Calculated properties

r²SCAN run on trigonal In3Te2S (P-3m1) finished: lattice constant a = 4.284 Å, lattice constant c = 10.42 Å, density = 6.331 g/cm³, mean distance to the nearest neighbour = 2.966 Å, shortest distance from S to its first shell of neighbours = 2.886 Å, longest distance from S to its first shell of neighbours = 2.886 Å
PBEsol run on tetragonal Ba2NbSnO6 (P4/mmm) finished: lattice constant a = 4.148 Å, lattice constant c = 8.319 Å, density = 6.754 g/cm³, mean distance to the nearest neighbour = 2.212 Å, shortest distance from O to its first shell of neighbours = 1.959 Å